{"formula": "Li2Ti2Ni2GaAl", "sg": "P-4m2", "xc": "r2SCAN", "minimum lithium–gallium bond distance d_min [Å]": 2.53, "minimum lithium–titanium bond distance d_min [Å]": 2.53, "minimum nickel–aluminum bond distance d_min [Å]": 2.54, "minimum titanium–nickel bond distance d_min [Å]": 2.54}
{"formula": "In5 Sn1", "sg": "C2/m", "xc": "r2SCAN", "colour parameter L*": 94, "a* value": 0.00, "CIELAB yellow-blue coordinate b*": -1, "chroma (C*ab)": 1}
{"formula": "Li2PaWO6", "sg": "P-1", "xc": "r2SCAN", "minimum tungsten–oxygen bond distance d_min [Å]": 1.91, "minimum lithium–oxygen bond distance d_min [Å]": 1.96, "minimum protactinium–oxygen bond distance d_min [Å]": 2.16}
{"formula": "Al1 Ga1 V6", "sg": "Pm3̄", "xc": "r2SCAN", "EFG Vzz (V) [×10²¹ V/m²]": -1.82, "asymmetry parameter η of the V EFG tensor": 0.68, "magnitude of CQ(V) [MHz]": 2.29, "highest NQR transition frequency for V [MHz]": 0.467, "EFG Vzz (Ga) [×10²¹ V/m²]": 0.76, "asymmetry parameter η of the Ga EFG tensor": 0.00}